Calculated properties

Crystal; Space group; Method; Remark; Energy of mixing from PbF2 and BaF2 in the Fm-3m structure [meV/atom]
Ba3PbF8; Pm-3m; HSE06 hybrid DFT; doubtful: it includes the strain energy of another functional's geometry; 6.047
BaPbF4; P4/mmm; DFT-LDA; -; 6.179